formula; symmetry; system; functional; remark; result
tetragonal FePt2Ni; P4/mmm, tetragonal; -; optB88-vdW; -; "DOS near EF (about ±0.4 eV) 1.025 states/eV per atom; electron spin polarization in an energy window around EF -51.85 %; largest on-site spin moment 3.086 Bohr magnetons"
hexagonal Rb3OI; P63/mmc, hexagonal; -; LAK; -; "theoretical maximum bandgap in the neighbourhood of the Fermi energy 1.169 eV; theoretical energy gap between occupied and unoccupied states 1.169 eV"
tetragonal CaNi4Sb2; P42/mnm, tetragonal; -; r2SCAN-L; doubtful: it includes the strain energy of another functional's geometry; E_form -0.32 eV atom⁻¹
full-Heusler MnCo2Ge; -; As substitutional on Mn, As doping level: 12.5%; r2SCAN; -; "lattice parameter along the a axis 5.706 Å; mean distance between the dopant and its 8 nearest neighbours 2.408 Å; ΔV/V (per-atom volumes) 1.115 %"